We ran r2SCAN on Al1 Ba2 Li1 O4 (space group Cmc2_1) and found that its heat of formation is -2.9 eV atom⁻¹.
When F1 La23 O47 Tc1 (space group Pm) is calculated with r2SCAN, the net spin moment is 0.1 μ_B/atom.
When N3 Sb1 Si3 (space group P6_3mc) is calculated with DD-RSH-CAM, the calculated fundamental gap at the DD-RSH-CAM level is 2.72 eV.
We ran r²SCAN+rVV10 on the (100) surface of Cs2HfTe3 (space group Cmcm) and found that its specific surface energy is 0.2 J/m^2.
When Ga2 Ge1 N4 Zn1 (space group I-4) is calculated with r2SCAN, the ρ is 6.11 g/cm^3, the decomposition energy (negative if stable) is 18 meV/atom and the cohesive energy per atom is 4.25 eV atom⁻¹.
We ran r2SCAN on O6 Sc2 W1 (space group P321) and found that its bulk modulus is 172 GPa.
When Sr1 Te2 (space group I4/mcm) is calculated with HSE06, the calculated Eg is 0.9 eV.
When Al1 Li7 Nb2 O10 (space group P-1) is calculated with r2SCAN, the ρ is 3.95 g/cm^3, the decomposition energy (negative if stable) is 19 meV/atom and the cohesive energy per atom is 5.47 eV atom⁻¹.
We ran r²SCAN+rVV10 on Na (space group Fm-3m) and found that its net spin moment is 0.0 μ_B/atom.
When Hg1 Mo3 Ti3 (space group P4/nmm) is calculated with r2SCAN, the net spin moment is 0.0 μ_B/atom.
We ran r²SCAN+rVV10 on a (110) slab of Al1 Ca1 Cs1 Te3 (space group Cmcm) and found that its specific surface energy is 0.4 J/m^2.
When La1 S2 Sc1 Se1 (space group Pnma) is calculated with HSE06, the calculated smallest valence-to-conduction band separation at the same k-point is 2.54 eV, the ρ is 4.52 g/cm^3 and the decomposition energy (negative if stable) is 18 meV/atom.